Within r2SCAN+rVV10, the band of the O-H stretch of OH bonded to Hf (the 2nd highest in wavenumber of 3 such; one mode per cell) at the reacting site before the step Hf-O-H* + Ti(OMe)4 → Hf-O-Ti(OMe)3* + MeOH (earlier: HfCl4 binds at O-H and loses Cl as HCl, then H2O replaces the grafted group's Cl with OH, releasing HCl (three times)) on low-cristobalite SiO$_2$(101) (single-silanol coverage: 4.9 nm⁻²) (supercell cross-section 1.6 nm²) (remark: such values missed their lab check in r2SCAN+rVV10) is found to have a harmonic wavenumber of 3852 cm-1, an anharmonic wavenumber (Morse estimate) of 3667 cm-1 and a harmonic wavenumber with D in place of H of 2806 cm-1.